Calculated properties

formula & symmetry & system & theory & remark & result \\
\hline
tetragonal YRu$_{2}$GeSi & I4mm & +2% isotropic strain within the (001) plane & HSE06 & doubtful: the average over energy may be far from the value at the Fermi level itself, and can even change the other way & density of states within about 0.2 eV of the Fermi energy 0.352 states/eV per atom \\
tetragonal Ti$_{2}$NbAu & P4/mmm & constrained to the Zr$_{2}$NbAu lattice & r2SCAN & - & density of states within about 0.2 eV of the Fermi energy 1.206 states/eV per atom; ⟨v$_{F}$⟩ 3.058 10⁵ m/s \\
VTaCN & P-6m2 & - & PBEsol & - & density of states within about 0.2 eV of the Fermi energy 0.521 states/eV per atom; ⟨v$_{F}$⟩ 4.606 10⁵ m/s; Voigt–Reuss–Hill shear modulus 104.4 GPa; E$_{Hill}$ 278.0 GPa; elastic stiffness coefficient c$_{11}$ 395.8 GPa; elastic stiffness coefficient c$_{12}$ 294.1 GPa \\
tetragonal YNiP$_{2}$ & I$\bar{4}$m2 & - & PBEsol & - & density of states within about 0.2 eV of the Fermi energy 0.315 states/eV per atom; ⟨v$_{F}$⟩ 6.051 10⁵ m/s; Voigt–Reuss–Hill shear modulus 86.18 GPa; E$_{Hill}$ 212.8 GPa; elastic stiffness coefficient c$_{11}$ 226.0 GPa; elastic stiffness coefficient c$_{12}$ 91.77 GPa \\